monoclinic Ag2O7P2 [C2/m, no. 12] was studied in DFT (r2SCAN), where its electron density of states mass equals 14 m_e, its effective density of conduction states at 300 K equals 1.3e+21 per cm³, its distance to the next conduction band of its spin equals 0.00 eV, its hole mass equals 1.7 m_e, its hole density of states mass equals 3.2 m_e and its effective density of valence states at 300 K equals 1.4e+20 per cm³.
Within DFT (r2SCAN), orthorhombic Ca2CuF6 (calcium copper fluoride) [Cmce, no. 64] is found to have an electron density of states mass of 30 m_e, an effective density of conduction states at 300 K of 4.1e+21 per cm³, a distance to the next conduction band of its spin of 0.00 eV, a distance to the conduction bottom of the other spin of 3.17 eV, a hole mass of 39 m_e and a hole density of states mass of 13 m_e.
Within r2SCAN+rVV10, triclinic C18H17ClO2S [P-1, no. 2] is found to have an electron density of states mass of 15 m_e, an effective density of conduction states at 300 K of 1.5e+21 per cm³, a distance to the next conduction band of 0.00 eV, a hole mass of 13 m_e, a hole density of states mass of 10 m_e and an effective density of valence states at 300 K of 8.4e+20 per cm³.
Within r2SCAN+rVV10, monoclinic Tl3Tb2HoTe6 (thallium terbium holmium telluride) [C2/m, no. 12] is found to have an electron density of states mass of 2.9 m_e, an effective density of conduction states at 300 K of 1.3e+20 per cm³, a distance to the next conduction band of 0.19 eV, a hole mass of 0.22 m_e, a hole density of states mass of 0.22 m_e and an effective density of valence states at 300 K of 2.5e+18 per cm³.